Relaxed structures from a DFT study of interstitial K in MgZnO2 (Pmc21)

They can include metastable forms and reference structures, such as a clean host or a free molecule. Learned potentials proposed many of the starting structures, and made any amorphous part.

A periodic cell (KMg16O32Zn16, charge +1), relaxed in r2SCAN with forces of up to 0.26 eV/Å left:
65
Lattice="-6.5291 5.614 5.1527 -6.5291 5.614 -5.1527 -6.5291 -5.614 5.1527" pbc="T T T"
Mg -6.428 4.699 -2.63
Mg -9.808 4.609 -2.515
O -9.774 6.669 -2.451
O -8.038 3.658 -2.333
O -4.868 3.753 -1.991
O -9.785 4.712 -0.513
Mg -9.814 6.714 -0.473
Zn -8.068 3.608 -0.381
Zn -11.447 3.707 -0.227
Mg -9.784 0.952 0.036
Mg -6.561 0.952 -0.036
Zn -4.929 3.785 -0.013
Mg -12.987 6.522 0.026
Zn -11.363 9.32 0.041
Mg -3.254 1.099 0.446
O -11.397 1.912 0.576
O -8.17 1.918 0.586
O -5.011 1.927 0.567
O -6.653 4.625 0.633
O -12.961 4.656 0.607
O -11.323 7.412 0.589
O -12.944 10.352 0.579
K -9.117 5.142 1.628
Zn -14.509 1.942 2.513
Zn -5.036 1.929 2.509
Zn -14.67 7.318 2.541
Mg -9.791 -0.936 2.575
Mg -6.591 -0.911 2.56
Zn -11.397 1.915 2.578
Zn -8.172 1.917 2.605
Mg -16.286 4.626 2.588
Mg -12.964 4.631 2.591
Zn -11.337 7.461 2.643
Mg -6.502 4.582 2.662
O -5.017 -1.967 2.902
O -9.787 0.93 3.148
O -8.179 -1.811 3.189
O -13.017 0.909 3.214
O -6.539 0.929 3.209
O -4.852 3.737 3.207
O -14.632 3.768 3.182
O -16.313 6.49 3.219
O -12.999 6.504 3.157
O -11.398 3.73 3.328
O -8.125 3.717 3.414
O -9.772 6.589 3.517
Mg -9.811 4.638 3.857
Mg -6.474 -4.643 5.099
Mg -9.788 0.904 5.113
Zn -8.124 -1.814 5.172
Mg -13.103 0.896 5.182
Zn -14.713 3.709 5.169
Zn -11.608 3.609 5.425
Zn -7.98 3.624 5.467
O -8.028 -3.686 5.714
O -11.439 1.724 5.738
O -8.136 1.719 5.73
O -14.781 1.798 5.74
O -9.8 -0.949 5.771
O -9.806 4.643 5.767
O -16.301 4.696 5.771
O -13.138 4.725 5.761
Zn -11.428 1.734 7.719
Zn -14.72 1.945 7.866
O -13.114 0.867 8.284

A periodic cell (KMg16O32Zn16, charge +1), relaxed in r2SCAN with forces of up to 0.11 eV/Å left:
65
Lattice="-6.5291 5.614 5.1527 -6.5291 5.614 -5.1527 -6.5291 -5.614 5.1527" pbc="T T T"
Mg -9.791 4.672 -2.554
Mg -6.463 4.657 -2.496
O -8.14 3.818 -1.952
O -9.79 6.534 -1.904
O -4.921 3.734 -1.699
Zn -11.585 9.345 -0.374
Mg -9.792 1.05 -0.282
Mg -3.261 0.948 -0.024
Zn -11.374 3.753 0.026
Zn -8.202 3.756 0.028
Mg -13.012 6.63 -0.012
Mg -12.984 0.93 0.084
Mg -6.6 0.931 0.08
Mg -9.79 6.598 0.064
Zn -5.065 3.672 0.351
O -4.916 1.757 0.595
O -11.348 1.862 0.612
O -8.235 1.864 0.611
O -9.79 4.736 0.643
O -12.948 4.783 0.609
O -6.633 4.789 0.61
O -11.403 7.602 0.629
O -12.955 10.283 0.653
Mg -12.955 4.709 2.541
Mg -6.629 4.714 2.541
Zn -14.68 1.748 2.566
Zn -4.903 1.741 2.566
Zn -11.345 1.87 2.638
Zn -8.239 1.869 2.636
Mg -9.79 4.687 2.6
Zn -14.573 7.592 2.581
Mg -6.589 -0.956 2.652
Mg -16.319 4.689 2.683
Zn -11.503 7.484 2.702
O -14.573 3.694 2.842
O -5.009 3.693 2.835
O -16.322 6.718 2.828
O -9.793 6.586 3.149
O -4.912 -1.796 3.2
O -13.011 0.929 3.178
O -6.572 0.928 3.18
O -11.398 3.775 3.197
O -8.182 3.775 3.198
O -13.085 6.517 3.262
O -8.135 -1.875 3.448
O -9.792 0.978 3.463
Mg -9.793 -0.885 3.875
O -16.324 4.732 4.698
Zn -14.538 3.743 4.791
Mg -13.101 1.021 5.139
Zn -11.448 3.818 5.176
Zn -8.134 3.813 5.177
Zn -7.989 -1.939 5.496
Mg -9.793 1.152 5.596
O -8.137 -3.852 5.746
O -9.792 -0.89 5.794
O -14.71 1.993 5.782
O -11.539 1.962 5.771
O -8.044 1.958 5.771
O -13.152 4.672 5.805
O -9.789 4.71 5.78
K -16.329 3.809 6.787
Zn -11.543 1.978 7.734
Zn -14.613 1.875 7.852
O -13.031 0.907 8.418

A periodic cell (KMg16O32Zn16, charge +1), relaxed in r2SCAN with forces of up to 0.21 eV/Å left:
65
Lattice="-6.5291 5.614 5.1527 -6.5291 5.614 -5.1527 -6.5291 -5.614 5.1527" pbc="T T T"
Mg -6.407 4.684 -2.61
Mg -9.763 4.609 -2.524
O -9.768 6.682 -2.442
O -8.005 3.642 -2.305
O -4.843 3.743 -1.977
O -9.768 4.706 -0.564
Mg -9.762 6.693 -0.458
Zn -11.49 3.651 -0.359
Zn -8.06 3.666 -0.329
Mg -9.768 0.949 0.042
Mg -12.981 0.959 -0.036
Mg -6.556 0.963 -0.043
Zn -4.906 3.773 0.002
Mg -12.963 6.496 0.04
Zn -11.352 9.305 0.023
Mg -3.238 1.11 0.468
O -11.372 1.933 0.591
O -8.163 1.93 0.589
O -5.002 1.915 0.579
O -12.901 4.624 0.628
O -6.619 4.628 0.619
O -11.294 7.388 0.592
O -12.924 10.339 0.597
K -9.858 4.825 1.657
Mg -6.608 -0.924 2.538
Zn -14.503 1.935 2.525
Zn -5.036 1.931 2.529
Mg -9.766 -0.964 2.58
Zn -11.386 1.9 2.612
Zn -8.148 1.909 2.604
Mg -16.303 4.617 2.589
Mg -12.986 4.602 2.633
Mg -6.567 4.607 2.618
Zn -14.659 7.323 2.551
Zn -11.33 7.468 2.654
O -5.002 -1.968 2.825
O -9.764 0.911 3.144
O -12.984 6.487 3.148
O -8.161 -1.88 3.174
O -13.007 0.903 3.215
O -6.534 0.904 3.222
O -14.654 3.755 3.197
O -4.897 3.756 3.193
O -16.301 6.484 3.223
O -11.404 3.714 3.405
O -8.155 3.728 3.377
O -9.774 6.555 3.515
Mg -9.773 4.639 3.937
Mg -9.767 0.89 5.111
Zn -8.096 -1.835 5.153
Mg -13.1 0.883 5.186
Zn -14.715 3.696 5.181
Zn -11.601 3.603 5.483
Zn -7.933 3.602 5.456
O -8.005 -3.694 5.729
O -11.422 1.704 5.731
O -8.112 1.709 5.729
O -14.764 1.779 5.744
O -13.144 4.733 5.748
O -9.766 -0.963 5.769
O -9.763 4.648 5.803
O -16.3 4.689 5.773
Zn -11.415 1.702 7.702
Zn -14.743 1.835 7.803
O -13.083 0.872 8.309

A periodic cell (KMg40O80Zn40, charge +1), relaxed in r2SCAN:
161
Lattice="13.0582 0 0 6.5291 5.614 -10.3053 6.5291 11.228 5.1527" pbc="T T T"
Mg 9.808 10.309 -7.764
Mg 9.808 4.648 -7.705
Mg 16.329 4.619 -7.701
Mg 6.574 4.686 -7.659
Mg 13.036 4.686 -7.661
Zn 8.203 7.495 -7.746
Zn 11.415 7.495 -7.739
Mg 13.055 10.28 -7.744
Mg 16.332 10.305 -7.682
Mg 19.617 10.293 -7.737
Zn 14.629 7.534 -7.646
Zn 18.038 7.536 -7.647
O 16.335 6.534 -7.265
O 11.417 9.378 -7.168
O 21.254 9.378 -7.18
O 13.043 12.169 -7.195
O 19.648 12.183 -7.198
O 6.585 6.547 -7.105
O 9.806 6.522 -7.111
O 13.027 6.543 -7.092
O 14.687 9.408 -7.124
O 17.98 9.41 -7.133
O 16.348 12.176 -7.076
O 22.871 12.178 -7.126
Mg 16.326 6.533 -5.261
Zn 4.924 3.717 -5.156
Zn 14.675 3.711 -5.153
Zn 8.197 9.334 -5.199
Zn 11.41 9.332 -5.185
Mg 9.802 12.15 -5.15
Mg 13.047 12.152 -5.237
Mg 19.617 12.162 -5.247
Zn 14.742 15.001 -5.171
Zn 17.946 15.009 -5.192
Zn 8.178 3.716 -5.103
Zn 11.422 3.71 -5.103
Mg 13.035 6.549 -5.133
Mg 6.573 6.553 -5.147
Mg 9.803 6.559 -5.138
Zn 14.697 9.352 -5.116
Zn 17.949 9.358 -5.125
Mg 16.333 12.193 -5.061
Zn 11.644 14.856 -4.901
Zn 21.01 14.864 -4.95
O 14.705 7.42 -4.665
O 17.956 7.42 -4.692
O 19.631 10.314 -4.657
O 14.631 13.12 -4.671
O 18.035 13.126 -4.667
O 16.327 4.665 -4.616
O 8.18 7.475 -4.551
O 13.028 10.309 -4.627
O 16.325 10.296 -4.561
O 6.545 4.673 -4.548
O 9.803 4.686 -4.523
O 13.053 4.665 -4.541
O 11.423 7.47 -4.549
O 9.798 10.292 -4.541
O 11.437 13.003 -4.501
O 21.226 13.021 -4.516
O 16.344 15.941 -4.528
O 22.857 15.905 -4.534
O 13.141 15.974 -4.479
O 19.539 15.981 -4.48
Zn 14.694 7.418 -2.677
Zn 17.965 7.372 -2.717
Mg 13.007 10.277 -2.668
Mg 19.647 10.289 -2.708
Zn 14.594 13.155 -2.707
Zn 18.053 13.153 -2.7
Zn 4.926 1.849 -2.573
Zn 14.682 1.849 -2.564
Mg 6.543 4.636 -2.567
Mg 16.328 4.629 -2.625
Mg 13.071 4.663 -2.563
Zn 8.156 7.498 -2.563
Zn 11.434 7.495 -2.559
Mg 9.79 10.256 -2.566
Zn 8.234 1.852 -2.52
Zn 11.403 1.947 -2.46
Mg 9.791 4.692 -2.55
Mg 16.313 10.266 -2.537
Zn 11.433 13.037 -2.506
Zn 21.216 13.047 -2.516
O 16.325 12.296 -2.372
O 18.061 9.277 -2.322
O 14.589 9.292 -2.236
O 4.9 3.735 -2.013
O 8.181 3.742 -1.978
O 14.698 3.735 -2.008
O 11.428 3.801 -1.955
O 6.532 6.511 -1.979
O 13.065 6.526 -1.979
O 16.33 6.503 -2.026
O 9.791 6.556 -1.956
O 8.15 9.382 -1.972
O 11.419 9.377 -1.978
O 13.091 12.121 -1.959
O 19.565 12.114 -1.961
O 11.455 14.962 -2.019
O 21.206 14.96 -2.01
O 9.791 12.125 -1.938
O 14.708 14.969 -1.944
O 17.963 14.967 -1.941
O 9.814 0.97 -1.646
O 16.339 10.345 -0.49
Zn 18.058 9.245 -0.402
Mg 16.293 12.346 -0.44
Zn 14.655 9.355 -0.251
Mg 16.329 6.599 -0.057
Mg 3.279 0.964 -0.011
Mg 6.528 0.994 0.007
Mg 13.081 0.989 0.018
Zn 4.889 3.761 -0.017
Zn 8.158 3.792 0.02
Zn 11.45 3.815 0.049
Zn 14.713 3.765 -0.01
Mg 6.525 6.583 0.002
Mg 9.8 6.598 0.015
Mg 13.086 6.609 0
Zn 8.135 9.369 0.016
Zn 11.446 9.364 0.008
Mg 9.795 12.171 0.031
Mg 13.107 12.159 0.018
Mg 19.549 12.153 0.013
Mg 9.803 1.122 0.366
O 1.663 1.882 0.569
O 4.891 1.883 0.577
O 3.274 4.742 0.575
O 6.51 4.719 0.589
O 9.795 4.725 0.635
O 13.102 4.738 0.595
O 8.155 7.49 0.594
O 11.441 7.487 0.594
O 17.943 7.547 0.557
O 14.729 7.552 0.551
O 9.788 10.299 0.599
O 13.122 10.282 0.598
O 19.475 10.263 0.635
O 14.778 13.027 0.61
O 17.865 13.015 0.624
O 11.457 13.062 0.581
O 21.189 13.055 0.589
O 8.094 1.935 0.671
O 11.514 1.941 0.662
K 16.981 10.736 1.62
Zn 14.74 7.542 2.533
Zn 4.894 7.527 2.554
Zn 8.195 7.476 2.589
Zn 11.441 7.492 2.589
Mg 6.579 10.228 2.637
Mg 9.836 10.273 2.558
Mg 13.13 10.266 2.569
O 11.477 9.396 3.14
O 8.215 9.374 3.158
O 9.802 12.141 3.165
O 13.102 12.139 3.183
O 19.548 12.125 3.181
O 14.72 9.374 3.308
O 18.009 9.348 3.393
Mg 16.32 10.246 3.859

A periodic cell (KMg40O80Zn40, charge +1), relaxed in r2SCAN:
161
Lattice="13.0582 0 0 6.5291 5.614 -10.3053 6.5291 11.228 5.1527" pbc="T T T"
Mg 12.979 10.29 -7.851
Mg 19.662 10.291 -7.852
Mg 16.323 4.644 -7.76
Zn 14.675 7.397 -7.844
Zn 17.968 7.395 -7.84
Mg 6.54 4.637 -7.719
Mg 13.046 4.641 -7.717
Mg 9.793 4.658 -7.703
Zn 8.152 7.479 -7.703
Zn 11.423 7.48 -7.701
Mg 9.791 10.258 -7.713
Mg 16.321 10.288 -7.651
O 14.575 9.299 -7.446
O 18.066 9.297 -7.448
O 16.32 6.524 -7.163
O 6.525 6.509 -7.111
O 9.789 6.53 -7.103
O 13.057 6.514 -7.113
O 11.421 9.369 -7.121
O 21.218 9.368 -7.123
O 13.072 12.117 -7.113
O 19.57 12.116 -7.113
O 22.849 12.127 -7.087
O 16.322 10.323 -5.596
Zn 14.512 9.363 -5.534
Zn 18.129 9.36 -5.535
Mg 16.323 12.254 -5.424
Zn 4.887 3.771 -5.162
Zn 14.705 3.771 -5.162
Mg 16.323 6.605 -5.203
Zn 8.146 3.804 -5.136
Zn 11.441 3.804 -5.133
Mg 6.511 6.596 -5.136
Mg 9.793 6.584 -5.137
Mg 13.078 6.598 -5.136
Zn 8.158 9.361 -5.136
Zn 11.418 9.359 -5.134
Mg 13.09 12.162 -5.136
Mg 19.554 12.164 -5.135
Mg 22.85 12.181 -5.115
Zn 14.708 14.951 -5.114
Zn 17.942 14.951 -5.117
Zn 21.206 14.963 -5.144
Zn 24.5 14.957 -5.143
O 16.324 4.757 -4.57
O 14.711 7.585 -4.561
O 17.938 7.583 -4.563
O 14.744 13.044 -4.556
O 17.901 13.046 -4.555
O 11.45 13.072 -4.566
O 21.194 13.076 -4.569
O 22.854 15.905 -4.592
O 6.504 4.731 -4.538
O 9.793 4.719 -4.513
O 13.086 4.731 -4.539
O 8.157 7.483 -4.547
O 11.43 7.481 -4.546
O 9.79 10.309 -4.54
O 13.108 10.279 -4.53
O 19.531 10.281 -4.529
O 13.069 15.907 -4.545
O 16.325 15.918 -4.52
O 19.578 15.91 -4.544
K 16.326 9.369 -3.558
Zn 4.862 1.889 -2.589
Zn 14.718 1.888 -2.589
Mg 6.535 4.642 -2.565
Mg 13.054 4.643 -2.566
Mg 16.324 4.702 -2.604
Zn 8.201 7.493 -2.554
Zn 11.392 7.491 -2.552
Mg 9.793 10.283 -2.577
Zn 11.442 13.091 -2.566
Zn 14.739 13.065 -2.559
Zn 17.903 13.072 -2.558
Zn 21.196 13.092 -2.569
Zn 8.107 1.909 -2.501
Zn 11.476 1.913 -2.501
Mg 9.793 4.684 -2.524
Zn 14.621 7.453 -2.523
Zn 18.038 7.452 -2.525
Mg 13.085 10.263 -2.545
Mg 19.561 10.266 -2.544
O 4.874 3.773 -2.012
O 8.166 3.776 -1.955
O 11.422 3.779 -1.955
O 14.715 3.773 -2.012
O 6.564 6.522 -1.993
O 13.033 6.523 -1.995
O 16.328 6.594 -1.978
O 8.155 9.389 -1.999
O 11.432 9.388 -1.999
O 13.079 12.139 -1.962
O 19.562 12.141 -1.962
O 9.79 12.154 -1.988
O 11.424 14.977 -2.001
O 14.699 14.958 -1.974
O 17.946 14.962 -1.971
O 21.221 14.978 -2.002
O 9.795 6.551 -1.898
O 14.653 9.341 -1.756
O 17.997 9.339 -1.755
O 16.323 12.159 -1.759
Mg 16.326 10.299 -1.331
Mg 9.793 0.925 -0.086
Mg 3.264 0.944 0.021
Mg 6.495 0.946 0.013
Mg 13.089 0.944 0.012
Zn 4.869 3.712 -0.031
Zn 14.72 3.712 -0.031
Mg 6.535 6.548 -0.035
Mg 13.057 6.547 -0.037
Mg 16.325 6.546 0.018
Zn 8.193 9.4 -0.019
Zn 11.401 9.398 -0.018
Mg 9.793 12.208 -0.014
Mg 13.047 12.228 0.015
Mg 19.598 12.229 0.016
Zn 8.181 3.743 0.052
Zn 11.406 3.739 0.053
Mg 9.795 6.585 0.109
Zn 14.488 9.27 0.252
Zn 18.166 9.27 0.251
Mg 16.323 12.381 0.27
O 8.166 1.811 0.491
O 11.42 1.81 0.494
O 6.492 4.692 0.511
O 13.095 4.691 0.511
O 8.11 7.524 0.532
O 11.481 7.522 0.53
O 1.643 1.857 0.616
O 4.884 1.858 0.617
O 3.265 4.683 0.617
O 9.794 4.693 0.63
O 9.797 10.344 0.619
O 16.327 10.334 0.595
O 11.408 13.123 0.577
O 21.238 13.123 0.578
O 14.687 7.409 0.651
O 17.963 7.409 0.652
O 12.993 10.376 0.686
O 19.658 10.378 0.686
O 14.626 13.167 0.659
O 18.019 13.167 0.66
Zn 8.09 7.543 2.509
Zn 11.495 7.539 2.507
Mg 9.794 10.274 2.595
Mg 16.324 10.255 2.585
Zn 4.895 7.448 2.654
Zn 14.686 7.45 2.655
Mg 6.56 10.315 2.652
Mg 13.027 10.316 2.651
O 9.792 6.681 2.896
O 14.678 9.364 3.141
O 17.968 9.363 3.143
O 16.322 12.146 3.079
O 8.164 9.38 3.206
O 11.424 9.378 3.203
O 9.791 12.145 3.2
O 13.014 12.177 3.209
O 19.626 12.177 3.208

A periodic cell (KMg40O80Zn40, charge +1), relaxed in r2SCAN with forces of up to 0.10 eV/Å left:
161
Lattice="13.0582 0 0 6.5291 5.614 -10.3053 6.5291 11.228 5.1527" pbc="T T T"
Mg 9.79 10.304 -7.763
Mg 9.791 4.633 -7.709
Mg 16.324 4.606 -7.666
Mg 6.568 4.676 -7.655
Mg 13.015 4.681 -7.65
Zn 8.191 7.488 -7.746
Zn 11.384 7.489 -7.748
Mg 13.033 10.281 -7.74
Mg 16.321 10.294 -7.685
Mg 19.606 10.281 -7.739
Zn 14.607 7.531 -7.641
Zn 18.039 7.533 -7.642
O 16.323 6.533 -7.267
O 11.398 9.368 -7.17
O 21.241 9.368 -7.169
O 13.016 12.176 -7.202
O 19.619 12.175 -7.201
O 6.58 6.535 -7.094
O 9.789 6.505 -7.109
O 13.001 6.541 -7.096
O 14.671 9.409 -7.132
O 17.971 9.408 -7.129
O 16.318 12.172 -7.09
O 22.847 12.178 -7.13
Mg 16.324 6.529 -5.264
Zn 8.19 9.315 -5.183
Zn 11.391 9.315 -5.186
Mg 9.793 12.141 -5.151
Mg 13.038 12.151 -5.246
Mg 19.608 12.151 -5.243
Zn 14.72 15.004 -5.192
Zn 17.922 15.003 -5.186
Zn 4.927 3.695 -5.143
Zn 8.183 3.676 -5.106
Zn 11.405 3.677 -5.105
Zn 14.663 3.701 -5.147
Mg 6.571 6.532 -5.136
Mg 9.793 6.537 -5.134
Mg 13.015 6.535 -5.138
Zn 14.687 9.348 -5.123
Zn 17.957 9.346 -5.12
Mg 16.323 12.191 -5.084
Zn 11.649 14.846 -4.91
Zn 20.993 14.851 -4.895
O 14.692 7.407 -4.687
O 17.954 7.406 -4.682
O 13.011 10.306 -4.653
O 14.623 13.118 -4.678
O 18.022 13.118 -4.677
O 16.324 4.655 -4.628
O 16.323 10.296 -4.589
O 19.632 10.307 -4.647
O 6.552 4.646 -4.546
O 13.037 4.65 -4.547
O 9.794 4.663 -4.522
O 8.176 7.457 -4.539
O 11.41 7.457 -4.538
O 9.792 10.285 -4.535
O 11.43 13 -4.505
O 21.217 13 -4.504
O 16.32 15.936 -4.534
O 22.852 15.896 -4.485
O 13.127 15.97 -4.474
O 19.511 15.974 -4.469
Zn 14.683 7.371 -2.708
Zn 17.965 7.376 -2.701
Mg 12.994 10.276 -2.705
Mg 19.653 10.277 -2.696
Zn 14.595 13.142 -2.713
Zn 18.052 13.145 -2.712
Zn 4.917 1.838 -2.57
Zn 14.665 1.837 -2.574
Mg 6.539 4.629 -2.565
Mg 13.048 4.626 -2.565
Mg 16.321 4.621 -2.631
Mg 9.795 10.245 -2.562
Mg 16.328 10.259 -2.579
Zn 11.361 1.843 -2.502
Zn 8.217 1.85 -2.496
Mg 9.793 4.661 -2.547
Zn 8.16 7.48 -2.548
Zn 11.431 7.479 -2.547
Zn 11.435 13.027 -2.505
Zn 21.212 13.03 -2.504
O 16.323 12.291 -2.384
O 14.584 9.272 -2.324
O 18.066 9.272 -2.308
O 4.892 3.728 -2.017
O 8.17 3.733 -1.971
O 11.415 3.73 -1.974
O 14.694 3.726 -2.014
O 6.53 6.5 -1.977
O 9.795 6.53 -1.953
O 13.061 6.499 -1.976
O 16.323 6.495 -2.03
O 8.162 9.368 -1.973
O 11.431 9.368 -1.972
O 13.091 12.102 -1.96
O 19.556 12.107 -1.961
O 11.455 14.943 -2.003
O 21.189 14.948 -2.008
O 9.794 12.114 -1.935
O 14.696 14.951 -1.943
O 17.946 14.954 -1.943
O 9.79 0.937 -1.636
O 16.325 10.328 -0.566
Zn 14.596 9.3 -0.387
Zn 18.044 9.306 -0.36
Mg 16.329 12.315 -0.444
Mg 16.322 6.603 -0.06
Mg 3.262 0.959 -0.019
Mg 6.513 0.986 0.015
Mg 13.07 0.983 0.01
Zn 4.879 3.761 -0.021
Zn 8.145 3.794 0.028
Zn 11.441 3.793 0.022
Zn 14.705 3.757 -0.014
Mg 6.507 6.593 0.002
Mg 9.794 6.581 0.017
Mg 13.083 6.593 0.005
Zn 8.136 9.362 0.014
Zn 11.456 9.363 0.015
Mg 13.117 12.137 0.017
Mg 19.534 12.14 0.016
Mg 9.795 12.161 0.033
Mg 9.793 1.124 0.401
O 1.651 1.877 0.572
O 4.873 1.88 0.57
O 3.263 4.745 0.573
O 6.494 4.724 0.591
O 9.794 4.709 0.632
O 13.09 4.724 0.592
O 8.149 7.482 0.588
O 11.44 7.483 0.587
O 14.722 7.57 0.553
O 17.925 7.563 0.552
O 9.796 10.287 0.596
O 13.167 10.258 0.616
O 19.492 10.261 0.609
O 11.464 13.037 0.582
O 14.797 12.981 0.62
O 17.856 12.986 0.618
O 21.186 13.043 0.579
O 8.075 1.933 0.674
O 11.512 1.934 0.673
K 16.251 10.453 1.643
Zn 4.867 7.535 2.545
Zn 8.166 7.486 2.582
Zn 11.411 7.486 2.581
Zn 14.709 7.535 2.551
Mg 13.083 10.243 2.602
Mg 19.544 10.246 2.591
Mg 9.787 10.268 2.557
O 8.145 9.388 3.138
O 11.427 9.386 3.142
O 9.791 12.135 3.159
O 13.089 12.121 3.187
O 19.551 12.122 3.184
O 14.679 9.359 3.379
O 17.944 9.365 3.359
Mg 16.319 10.25 3.935

A periodic cell (KMg16O32Zn16, charge +1), relaxed in r2SCAN:
65
Lattice="-6.5291 5.614 5.1527 -6.5291 5.614 -5.1527 -6.5291 -5.614 5.1527" pbc="T T T"
Mg -6.511 4.673 -2.597
Mg -9.665 4.758 -2.189
O -8.059 3.714 -1.961
O -4.92 3.745 -1.976
O -9.774 6.681 -1.953
Mg -9.737 0.911 -0.074
Mg -3.266 0.896 0.018
Zn -8.061 3.668 0.001
Zn -4.899 3.707 -0.001
Mg -9.772 6.723 -0.012
Zn -11.46 9.384 0.029
Mg -6.525 0.89 0.061
Zn -11.409 3.76 0.114
O -13.186 4.808 0.185
O -11.439 1.74 0.289
O -9.655 4.797 0.3
O -8.17 1.821 0.6
O -4.888 1.829 0.551
O -11.426 7.507 0.643
O -13.11 10.297 0.591
O -6.502 4.617 0.684
O -6.562 -0.9 0.904
O -3.217 -0.873 0.867
Zn -11.362 1.726 2.23
O -11.45 3.76 2.164
Mg -13.161 4.793 2.155
Mg -9.764 4.702 2.319
Zn -4.879 1.911 2.521
Mg -9.85 -0.936 2.613
Zn -14.652 1.9 2.583
Zn -8.224 1.893 2.581
Mg -16.313 4.617 2.583
Mg -6.567 4.58 2.641
Zn -14.638 7.486 2.578
Zn -11.431 7.472 2.638
Mg -6.634 -0.869 2.969
O -8.271 -1.907 3.15
O -6.538 1.078 3.147
O -16.235 6.483 3.147
O -4.875 -1.862 3.196
O -12.984 0.943 3.205
O -9.86 0.951 3.21
O -14.609 3.814 3.164
O -8.274 3.769 3.18
O -4.89 3.767 3.207
O -13.038 6.445 3.198
O -9.806 6.468 3.174
K -12.38 3.256 4.185
Mg -6.617 -4.711 5.092
Zn -8.296 -1.924 5.11
Mg -6.537 1.141 5.076
Mg -9.823 0.964 5.216
Zn -8.259 3.766 5.185
Mg -13.04 0.839 5.274
Zn -14.752 3.843 5.306
O -14.622 1.924 5.707
O -8.174 -3.757 5.755
O -9.831 -0.923 5.773
O -8.19 1.888 5.752
O -16.376 4.724 5.802
O -11.429 1.832 5.946
Zn -11.347 3.785 6.366
Zn -14.733 1.855 7.703
Zn -11.431 1.697 7.976
O -13.15 0.856 8.298

A periodic cell (KMg16O32Zn16, charge +1), relaxed in HSE06:
65
Lattice="-6.5291 5.614 5.1527 -6.5291 5.614 -5.1527 -6.5291 -5.614 5.1527" pbc="T T T"
Mg -6.422 4.698 -2.628
Mg -9.802 4.606 -2.504
O -9.777 6.666 -2.438
O -8.03 3.655 -2.329
O -4.865 3.747 -1.987
O -9.781 4.714 -0.502
Mg -9.816 6.716 -0.466
Zn -8.062 3.612 -0.38
Zn -11.449 3.704 -0.23
Mg -6.561 0.949 -0.032
Mg -9.784 0.953 0.029
Zn -4.928 3.782 -0.01
Mg -12.984 6.522 0.022
Zn -11.359 9.322 0.04
Mg -3.254 1.099 0.444
O -11.395 1.913 0.576
O -8.171 1.92 0.583
O -5.01 1.925 0.571
O -6.651 4.632 0.627
O -12.959 4.658 0.604
O -11.324 7.413 0.591
O -12.945 10.345 0.581
K -9.128 5.135 1.622
Zn -14.519 1.941 2.518
Zn -5.029 1.935 2.511
Zn -14.664 7.321 2.534
Mg -9.791 -0.939 2.576
Mg -6.595 -0.914 2.558
Zn -11.39 1.919 2.579
Zn -8.169 1.914 2.605
Mg -16.288 4.629 2.587
Mg -12.967 4.629 2.592
Zn -11.347 7.455 2.646
Mg -6.503 4.589 2.662
O -5.018 -1.963 2.907
O -9.783 0.929 3.147
O -8.18 -1.819 3.19
O -13.014 0.914 3.204
O -6.536 0.928 3.202
O -4.856 3.744 3.207
O -14.636 3.767 3.181
O -16.313 6.497 3.209
O -13.002 6.498 3.161
O -11.398 3.734 3.329
O -8.13 3.723 3.403
O -9.777 6.581 3.51
Mg -9.812 4.636 3.867
Mg -6.475 -4.645 5.109
Mg -9.789 0.906 5.114
Zn -8.125 -1.813 5.172
Mg -13.104 0.9 5.174
Zn -14.717 3.704 5.165
Zn -11.601 3.616 5.424
Zn -7.984 3.626 5.458
O -8.03 -3.683 5.721
O -11.442 1.729 5.734
O -8.132 1.722 5.725
O -14.782 1.792 5.742
O -9.801 -0.948 5.769
O -9.803 4.641 5.77
O -16.299 4.697 5.769
O -13.142 4.718 5.76
Zn -11.432 1.741 7.712
Zn -14.72 1.936 7.864
O -13.11 0.869 8.292

A periodic cell (KMg16O32Zn16, net moment 1 μB), relaxed in HSE06 with forces of up to 0.12 eV/Å left:
65
Lattice="-6.5291 5.614 5.1527 -6.5291 5.614 -5.1527 -6.5291 -5.614 5.1527" pbc="T T T"
Mg -6.419 4.699 -2.633
Mg -9.802 4.602 -2.511
O -9.777 6.66 -2.452
O -8.027 3.655 -2.342
O -4.865 3.747 -1.988
O -9.774 4.716 -0.51
Mg -9.815 6.716 -0.476
Zn -8.056 3.613 -0.388
Zn -11.444 3.708 -0.233
Mg -6.561 0.949 -0.033
Mg -9.783 0.953 0.029
Zn -4.931 3.786 -0.007
Mg -12.982 6.521 0.023
Zn -11.356 9.322 0.041
Mg -3.253 1.104 0.449
O -11.393 1.914 0.574
O -8.171 1.921 0.581
O -5.013 1.927 0.568
O -6.655 4.634 0.636
O -12.955 4.659 0.607
O -11.321 7.41 0.59
O -12.943 10.351 0.577
K -9.143 5.132 1.621
Zn -14.517 1.938 2.516
Zn -5.032 1.933 2.508
Zn -14.664 7.317 2.534
Mg -9.79 -0.937 2.58
Mg -6.597 -0.914 2.56
Zn -11.391 1.917 2.579
Zn -8.169 1.914 2.605
Mg -16.29 4.626 2.588
Mg -12.965 4.628 2.591
Zn -11.342 7.453 2.644
Mg -6.507 4.589 2.667
O -5.02 -1.963 2.903
O -8.18 -1.818 3.193
O -13.015 0.909 3.209
O -9.785 0.928 3.152
O -6.536 0.925 3.205
O -4.858 3.742 3.206
O -14.635 3.766 3.179
O -16.313 6.492 3.212
O -13 6.495 3.162
O -11.398 3.734 3.332
O -8.133 3.723 3.41
O -9.774 6.576 3.518
Mg -9.814 4.635 3.87
Mg -6.474 -4.642 5.105
Mg -9.789 0.908 5.117
Zn -8.124 -1.809 5.175
Mg -13.104 0.897 5.178
Zn -14.718 3.707 5.165
Zn -11.603 3.616 5.425
Zn -7.986 3.627 5.469
O -8.027 -3.681 5.719
O -11.443 1.729 5.738
O -8.13 1.719 5.725
O -14.782 1.792 5.742
O -9.801 -0.943 5.772
O -9.806 4.646 5.77
O -16.299 4.702 5.775
O -13.143 4.722 5.763
Zn -11.432 1.738 7.714
Zn -14.725 1.937 7.859
O -13.113 0.869 8.292
